Computed values

[r²SCAN] TcNb2 (No. 139), (1 1 6) facet: work function Φ = 3.74 eV
[r²SCAN] Ni5Ba10O17 (No. 71) (remark: the magnetic order is undecided): site magnetic moment (max.) = 1.03 Bohr magnetons, volume magnetization μ_0M = 0.03 T, unsigned degree of spin polarisation at E_F = 12 %
[GGA-PBEsol] Ti3Mn4AlH (Pmmm): formation energy per atom = -0.26 eV/atom
[r2SCAN+U+rVV10] Ga2TiO4Se (C2/m): computed minimum direct energy gap = 1.96 eV
[r²SCAN] Pd5CoSi2 (No. 26): computed band gap = 0.00 eV
[r²SCAN] ScPd2Ga (Fm-3m), (111) surface: E_surf = 1.51 J/m²
[r²SCAN] ZnTaN2 (P63mc) (remark: the magnetic order is undecided): site magnetic moment (max.) = 0.23 Bohr magnetons, volume magnetization μ_0M = 0.19 T, unsigned degree of spin polarisation at E_F = 72 %, energy of the lowest non-ferromagnetic order relative to the ferromagnetic state = 1 meV per magnetic atom
[r²SCAN] LiSi2N3 (No. 44): modulus of rigidity (G) = 125 GPa, Young's modulus = 300 GPa